PdSbSe4 [C2/m]
functional: r²SCAN+rVV10
resistivity × MFP, worst axis: 31.5 ×10⁻¹⁶ Ω m²

Ge4 La1 Ni9 [I4/mcm, tetragonal]
functional: r2SCAN
La 5d PDOS at E$_{F}$ (states/eV/La atom): 0.72
La 4f PDOS at E$_{F}$ (states/eV/La atom): 0.096
Ni 3d PDOS at E$_{F}$ (states/eV/Ni atom): 0.87
Ge 4s PDOS at E$_{F}$ (states/eV/Ge atom): 0.059
Ge 4p PDOS at E$_{F}$ (states/eV/Ge atom): 0.46